Calculated properties

MgFeVMo3O14 (space group P1, no. 1)
functional: r2SCAN+U, with HSE06's ε∞
maximum longitudinal piezoelectric voltage coefficient: 183.5 mV m/N
maximum thickness-extensional electromechanical coupling k_t²: 16.3 %
k²_max (thickness-shear mode): 14.6 %
maximum energy harvesting figure of merit e31,f²/ε: 6.5 GPa

CrSnSbO6 (space group P4_2nm, no. 102)
functional: r2SCAN+U, with HSE06's ε∞
maximum longitudinal piezoelectric voltage coefficient: 2.1 mV m/N
maximum thickness-extensional electromechanical coupling k_t²: 0.0 %
k²_max (thickness-shear mode): 0.0 %
maximum energy harvesting figure of merit e31,f²/ε: 0.0 GPa